At the PBEsol level, hexagonal La₄Al₃ in P6/mmm shows a ρ_calc of 5.71 g/cm^3, a signed distance to the hull of all other phases (positive above) of 71 meV per atom and a DOS(EF) of 0.89 per eV per atom.

According to r2SCAN, VTc4Si3 in I4/mcm has a ρ_calc of 8.35 g/cm^3, a signed distance to the hull of all other phases (positive above) of 52 meV per atom, a cohesive energy per atom of 5.97 eV/atom and a DOS(EF) of 0.86 per eV per atom.